Crystal & Symmetry & System & Method & E$_{vac}$ − E$_{VBM}$ [eV] \\
\hline
HgBeTe$_2$ & I$\bar{4}$2d & (102) surface, top layer Te, then Hg$_2$Be$_2$Te$_2$, from the bulk band edges & HSE06 & 5.51 \\
Tl4V2O7 & P-3m1 & (10-11) surface, ending in 2 O over Tl, from the bulk band edges & r2SCAN & 5.82 \\
monoclinic Y$_2$O$_3$ & - & (100) surface, top layer O, then Y, from the bulk band edges & HSE06 & 6.24 \\
Ba$_2$LaInTe$_5$ & Cmc2$_1$ & (010) surface, top layer LaTe, then Te, from the bulk band edges & r2SCAN+rVV10 & 4.97 \\
SrRuF6 & P-1 & (1-10) surface, ending in F over F and F, from the bulk band edges & r2SCAN & 7.11 \\
Cu$_2$ZnSiTe$_2$Se$_2$ & Fmm2 & (111) surface, top layer half a layer of Zn, then Se, from the bulk band edges & HSE06 & 5.48 \\
BeP$_2$ & C2/c & (001) surface, top layer BeP, then 2 P, from the bulk band edges & r2SCAN & 4.97 \\
SnVO(PO4) & P-1 & (001) surface, ending in SnO over O, from the bulk band edges & r2SCAN+U & 4.86 \\
Ba$_6$Te$_2$Se$_3$S & C2/m & (512) surface, top layer Ba$_2$TeSe (out of Ba$_6$Te$_2$Se$_3$S), then Ba$_4$TeSe$_2$S (out of Ba$_6$Te$_2$Se$_3$S) and Ba$_6$Te$_2$Se$_3$S, from the bulk band edges & r2SCAN+rVV10 & 4.63 \\
CaZn$_2$F$_6$ & P$\bar{3}$1m & (10$\bar{1}$0) surface, top layer half a layer of CaF$_2$, then Zn, from the bulk band edges & HSE06 & 9.46 \\
Sr2ZnGe2O7 & P-421m & (100) surface, ending in O over Sr, from the bulk band edges & r2SCAN & 7.31 \\
MgTa$_2$O$_6$ & P4$_2$/mnm & (110) surface, top layer 2 O, then O, from the bulk band edges & HSE06 & 8.63 \\
K$_2$(H$_6$TeO$_6$)(SeO$_4$) & C2/c & (111) surface, top layer KH$_2$, then K, from the bulk band edges & HSE06 & 7.58 \\
Y$_3$WO$_7$ & C222$_1$ & (110) surface, top layer half a layer of O, then 2 O and Y, from the bulk band edges & HSE06 & 4.58 \\
α-Ca(BH$_4$)$_2$ & Fddd & (011) surface, top layer H, then B, 3 H and Ca, from the bulk band edges & r2SCAN & 8.36 \\
SrSn$_2$Se$_3$ & Immm & (103) surface, top layer SrSn$_2$Se$_3$, then SrSn$_2$Se$_3$, from the bulk band edges & r2SCAN+rVV10 & 3.78 \\
Zr$_2$Pt$_2$GaBi & I$\bar{4}$2d & (101) surface, top layer ZrBi, then Pt, from the bulk band edges & r2SCAN & 4.26 \\
SrGeO$_3$ & P$\bar{1}$ & (001) surface, top layer 2 Sr, then half a layer of O and O, from the bulk band edges & HSE06 & 5.68 \\
4M-YSeF & - & (012) surface, top layer F, then Se, from the bulk band edges & r2SCAN & 5.96 \\
palmierite-type Ba$_3$V$_2$O$_8$ & - & (01$\bar{1}$2) surface, top layer O, then Ba, from the bulk band edges & HSE06 & 6.81 \\
TlAlI4 & P21/c & (010) surface, ending in I (out of AlI2) over I, AlI (out of AlI2) and I, from the bulk band edges & r2SCAN+rVV10 & 6.62 \\
Ag$_2$Ga$_2$Se$_3$S & C2 & (001) surface, top layer Se, then Ga, from the bulk band edges & r2SCAN & 5.82 \\
SrMgO$_2$ & Pnma & (001) surface, top layer O, then SrMg, from the bulk band edges & HSE06 & 6.89 \\
Y$_6$IrO$_{12}$ & R$\bar{3}$ & (11$\bar{2}$0) surface, top layer Y, then O, from the bulk band edges & HSE06 & 4.97 \\